Calculated properties

HSE06 (partly with r²SCAN force constants) + T-matrix and Boltzmann transport predicts that P_O in alpha-alumina (R-3c, no. 167) (charge -1, no free-carrier scattering, averaged over directions) (remark: the same calculation in r2SCAN missed its lab check on dopants that give free carriers; the defect's scattering is probably a little low) has a phonon thermal conductivity at room temperature and a defect density of 1 × 10¹⁷ cm⁻³ of 37.3 W/mK, a lattice thermal conductivity κL (300 K, 1e18 defects/cm³) of 37.2 W/mK, a 300 K lattice thermal conductivity at a defect density of 1E19 cm-3 of 35.8 W/mK, a kph (300 K, defect conc. 1e20 cm⁻³) of 27.7 W/mK and a kL (300 K, defect conc. 1e21 cm⁻³) of 14.3 W/mK. HSE06 on r²SCAN geometries predicts that an O atom (bonded to 2 In and 1 Zn; 2.49 Å from the defect) at an O vacancy (charge +2; the missing O was bonded to 2 In and 2 Zn; nearest metals In at 2.2 Å, Zn at 2.3 Å, Zn at 2.4 Å, In at 2.6 Å and Zn at 3.4 Å) in amorphous In-Zn oxide (In:Zn = 1:2) (remark: such values missed their lab check; a learned potential made the glass; includes a lasting rearrangement of the glass) has a ¹⁷O quadrupole coupling C_Q (eQV_zz/h) of 6.23 MHz. scalar-relativistic r²SCAN predicts that the C + Nb system (two neutral atoms in free space) (lowest electronic state found, head-on collision, by centre-of-mass energy) (remark: not checked against measurements) has a distance of closest approach at 1 eV of 1.303 Å, a distance of closest approach at 3 eV of 1.261 Å, a distance of closest approach at 10 eV of 1.161 Å, a distance of closest approach at 30 eV of 1.014 Å, a distance of closest approach at 100 eV of 0.809 Å and a distance of closest approach at 300 eV of 0.605 Å. r²SCAN+rVV10 gives Sc- and Nb-codoped o-ZrO2 (Pca2₁), Sc at 6.25% and Nb at 6.25% of the cation sublattice (stress-free, one quasi-random Zr28Sc2Nb2O64 cell, single domain, axis 1 the long one and 3 along the polarization as counted from fluorite) (remark: not checked against measurements) an elastic stiffness constant C44 of 86 GPa, an elastic stiffness constant C55 of 87 GPa and an elastic stiffness constant C66 of 124 GPa. ωB97X-D3(BJ) predicts that gaseous BeH2 (name: beryllium dihydride) has a harmonic vibrational wavenumber (mode 1 of 4, in increasing order) of 717 cm^-1, a harmonic vibrational wavenumber (mode 2 of 4, in increasing order) of 717 cm^-1, a harmonic vibrational wavenumber (mode 3 of 4, in increasing order) of 2022 cm^-1 and a harmonic vibrational wavenumber (mode 4 of 4, in increasing order) of 2235 cm^-1. r²SCAN+rVV10 predicts that a free-standing (0001) film of 3 cation layers cut from wurtzite (P63mc) GaN (2×2 cell, with 3 × (OH⁻ added on the positive face and H⁺ added on the negative face) per 35 Å² cell) (remark: the same calculation in HSE06 missed its lab check; sensitive to the arrangement of H; the k-mesh can miss a band edge) has an ionisation energy from the bulk band edge (polarisation's positive face) of 6.82 eV and a depth of the bulk valence band maximum below the vacuum level of the negative polar face of 4.40 eV. ωB97M-V//r²SCAN+rVV10 predicts that NEt3 adsorbed on amorphous SiO2 with 2.1 OSiMe3 and 2.1 OH per nm² (coverage 0.69 per nm², intact) (remark: not checked against measurements; one small patch, and a learned potential made the glass; the surface is metastable, as it has a lower form) has an adsorption energy (negative if bound) of -0.63 eV. rev-vdW-DF2 with HSE06 band edges predicts that Ga on Pb's site in tetragonal PbTiO3 (P4mm) (with the pure elements as reservoirs) (remark: not checked against measurements) has a midgap formation energy of 0.50 eV and a favoured charge state with the Fermi energy at the middle of the band gap of 1 e.